At the r2SCAN+rVV10 level, a vacuum-separated HfO2 (110) slab containing 2 cation planes and constructed from the tetragonal structure (space group P42/nmc) (indices based on a 3.6 × 3.6 × 5.2 Å unit cell, F substituted for 2 O per 26 Å² on each face, 2 F per O removed) (remark: not checked against measurements; the film left that phase as it relaxed, and what it became depends on the search) shows a slab excess energy over the bulk crystal and isolated HF and H2O at 0 K, divided by the combined area of both faces of -1.543 J m-2, an E_form referenced to monoclinic P21/c bulk and free molecular HF and H2O at 0 K of -1124.0 meV per cation and an unsigned vacuum potential jump ΔV_vac between opposite faces of 0.00 eV. According to PBEsol on r2SCAN+rVV10 geometries, an unsupported 8-cation-layer (011) slab cleaved from ferroelectric o-ZrO2 (Pca21) (polar c axis, 3 O adsorbed as peroxide per 38 Å² cell on each surface) (remark: not checked against measurements; includes the effect of the field from its faces' net charge) has a surface excess energy per unit area relative to the parent crystal and gaseous O2 at 0 K, averaged over both sides of 1.952 J m-2 and a total energy referenced to the bulk monoclinic (P21/c) crystal and isolated O2 molecules at T = 0 K of 628.6 meV per cation.